{"formula": "BaMg2Au2Sn2", "sg": "R-3m", "xc": "DFT (r2SCAN)", "stiffness matrix element C11 [GPa]": 122, "stiffness matrix element C12 [GPa]": 36.4, "stiffness matrix element C13 [GPa]": 26.0, "stiffness matrix element C33 [GPa]": 79.5, "stiffness matrix element C44 [GPa]": 20.2, "stiffness matrix element C14 [GPa]": 18.4}
{"formula": "Zr5Ir", "sg": "C2/m", "xc": "DFT (r2SCAN)", "stiffness matrix element C46 [GPa]": -15.4}
{"formula": "ScAsO4", "sg": "Cmcm", "xc": "DFT (r2SCAN)", "stiffness matrix element C44 [GPa]": 75.8, "stiffness matrix element C55 [GPa]": 64.8, "stiffness matrix element C66 [GPa]": 37.3}
{"formula": "C14H17ClN2", "sg": "P-1, triclinic", "xc": "r2SCAN+rVV10", "stiffness matrix element C24 [GPa]": 2.5, "stiffness matrix element C25 [GPa]": 0.7, "stiffness matrix element C26 [GPa]": 2.4, "stiffness matrix element C34 [GPa]": 2.1, "stiffness matrix element C35 [GPa]": -2.4, "stiffness matrix element C36 [GPa]": -1.5}